HSE06 run on interstitial O in amorphous Ga-Zn oxide (Ga:Zn = 2:1), at a site where it rests at charge 0 as a peroxide ion, with O bonded to Ga at 2.04 Å, Ga at 2.21 Å, and O bonded to Zn at 1.94 Å, Ga at 2.03 Å, Fermi level at the conduction band minimum, against ½O2 (remark: a learned potential made the glass; not checked against measurements, and a related check on crystals missed; a single hole may be bound too weakly; one site in one model) finished: formation energy in charge state -1 = -0.26 eV